Simulation summary

Be(HF2)F (No. 19) by PBE => magnetization M 0.00 μB per atom
yttrium dicarbide (No. 136) by PBE => crystal density 4.07 g/cm3, energy relative to competing phases 188 meV per atom, cohesive energy 6.72 eV atom⁻¹, DOS at E_F 0.41 per eV per atom [lab value: YC2 (tetragonal, I4/mmm): density 4.53 g/cm³ (theoretical), cohesive energy 6.81 eV per atom (atomization energy from thermochemical data at 298 K)]
FeB2O4 (No. 7) by r²SCAN+U => V/N 8.6 A^3/atom
TiSBr (No. 216), double counting: following, kelvin: 600 by PBEsol+DMFT at 600 K => DMFT magnetic-ion character of the band-edge states (lesser of the two edge values, 0 if there is no gap or a broad band defines it) 0.0 %